Calculations on the (001) face of BaSr2Pd (Cmcm) (10.4 Å slab) with MACE-MPA-0 (machine-learned potential) yield a surface energy of 0.2 J/m². With r²SCAN, we obtain for a Se dopant on a Sb site (site 3 of 3) in Ga6AlAs4Sb3 (Cm) (sublattice concentration 1/9) (remark: doubtful) a substitution energy of -0.2 eV. Calculations on a Bi dopant on a Ta site (next to 2 Mo, 2 Ta and 4 W) in Ta3W3Mo2 (Amm2) (sublattice concentration 1/12) with HSE yield a substitution energy of 3.0 eV. Calculations on the (010) face of Sr2Au3Ag (Cm) (9.4 Å slab) with v2-sregTM yield a computed band gap of 0.0 eV. With GGA-PBEsol, we obtain for a Hf dopant on a Nb site in KSrNb2O6F (Immm) (sublattice concentration 1/8) (remark: doubtful) a net spin moment of the cell of 0.112 μB and a largest spin moment on one atom of 0.129 μB. Calculations on an Al dopant on a Ti site in delta′-dititanium nitride (I4_1/amd) (12.5% Al substitution) with MS1 yield a density of states within about 0.4 eV of the Fermi level of 0.454 states/eV per atom. With GAM, we obtain for ZnSnSb2 (I-42d) a formation energy of 0.0 eV per atom. With HSE, we obtain for a C dopant on a N site (site 3 of 6) in YSc2In3N6 (Pmm2) (sublattice concentration 1/12) (remark: doubtful: the run may have ended in a false, metastable or unconverged electronic or spin state) a computed widest gap near the Fermi level of 1.459 eV, a net spin moment of the cell of 0.500 μB and a largest spin moment on one atom of 0.247 μB. With HSE, we obtain for In2GaAl3Sb6 (P2) a computed widest gap near the Fermi level of 1.198 eV and a computed gap between filled and empty levels of 1.198 eV. Calculations on a P dopant on a Se site (next to 4 Mo) in NaMo6Se8 (R-3) (sublattice concentration 1/16) with r²SCAN yield a substitution energy of 0.8 eV. Calculations on the (001) face of V4Pd5 (I4/mmm) (7.4 Å slab) with r²SCAN yield a surface energy of 2.0 J/m². With r2SCAN+SOC, we obtain for Y6In2N (Fm-3m) (remark: doubtful) a density of states within about 0.4 eV of the Fermi level of 0.746 states/eV per atom. Calculations on Si substituting for Sb in La3SbO3 (P-1) (1 in 4) with r²SCAN (remark: doubtful) yield a computed widest gap near the Fermi level of 0.514 eV. With r²SCAN, we obtain for neutral Li at an interstitial site in MgVO2 (C2/m) (calculated in a cell of 32 atoms) a largest shift of a host atom of 0.235 Å. With PET-MAD-S 1.6 (machine-learned potential), we obtain for the (0001) face of gallium phosphide (R-3m) (19.1 Å slab) a surface energy of 1.5 J/m². Experiment gives GaP (F-43m) a surface energy of 0.94 J/m² ((110) face, fracture energy, fracture experiments). Calculations on the (11-20) face of Zr2NbCN2 (P-3m1) (9.6 Å slab) with HSE yield a density of states within about 0.2 eV of the Fermi level of 0.252 states/eV per atom. With r2SCAN+D3(BJ), we obtain for Ti2Pt2S6TeSe (P1) a shear modulus (Hill average) of 25.27 GPa, a Young's modulus (Hill average) of 62.87 GPa, an energy of mixing from TiPtS3Se and TiPtS3Te in the Cm structure of -0.019 meV/atom and a Poisson's ratio (Hill average) of 0.244. Calculations on the (010) face of Ga2AlBAs4 (Cm) (7.7 Å slab) with DFT-LDA yield an ionization potential of 5.2 eV. Calculations on the (100) surface of YAu2Al2 (I4/mmm) (8.2 Å film) with TM (remark: doubtful: it includes the strain energy of another functional's geometry) yield a surface energy of 1.6 J/m². Calculations on an O dopant on a F site (site 1 of 4) in Au3F8 (P2_1/c) (6.25% O substitution) with r2SCAN+D3(BJ) (remark: doubtful: two programs disagree under rVV10) yield a lattice constant a of 5.178 Å and a lattice constant c of 7.614 Å. Calculations on the (010) face of MgNiIn (Pnma) (4.3 Å slab) with SevenNet-l3i5 (machine-learned potential) yield a surface energy of 0.7 J/m². With r²SCAN, we obtain for the (10-11) face of FePt3 (P6_3/mmc) (9.7 Å slab) a work function of 4.9 eV. Calculations on the (110) surface of TiTa2Mo3 (P4/mmm) (4.5 Å film) with GGA-PBEsol yield a work function of 4.6 eV. With SCAN+rVV10, we obtain for the (11-20) face of Ta2RuNiSi2 (R3m) (4.1 Å slab) (remark: doubtful: the gap is so narrow that the bands may be crossed or inverted) a computed band gap of 0.1 eV. With GGA-PBEsol, we obtain for the (100) face of MgRuGa (Amm2) (6.3 Å slab) a surface energy of 1.5 J/m². Calculations on a sheet of NbMoSe4 (C2/m) (3 monolayers) with DFT-LDA yield a density of states within about 0.2 eV of the Fermi level of 0.631 states/eV per atom. With GGA-PBEsol, we obtain for CaMnRuGe2 (I-4m2) a computed band gap of 0.0 eV. With GGA-PBEsol, we obtain for a (11-20) film of SrRh2Zn (about 11 Å thick, orientation given in the ordered crystal's axes, with ruthenium in place of the outermost rhodium) a density of states within about 0.2 eV of the Fermi level of 1.125 states/eV per atom. With r²SCAN, we obtain for a neutral Pt vacancy in PtAu7 (Fm-3m) (calculated in a cell of 32 atoms) a density of states within about 0.4 eV of the Fermi level of 0.289 states/eV per atom. With r²SCAN, we obtain for a Sn dopant on a Ni site in Cu3Au-type MnNi3 (sublattice concentration 1/24) (remark: doubtful) a net spin moment of the cell of 43.31 μB. With HISS, we obtain for the (11-20) surface of BaMgBiH (P3m1) (7.2 Å film) (remark: doubtful: it includes the strain energy of another functional's geometry) a surface energy of 0.6 J/m². With r2SCAN+rVV10, we obtain for a sheet of RhMnSe4 (P2/m) (1 layer) a density of states within about 0.2 eV of the Fermi level of 0.487 states/eV per atom, a spin polarisation near the Fermi level of 6.26 % and a largest spin moment on one atom of 3.242 μB.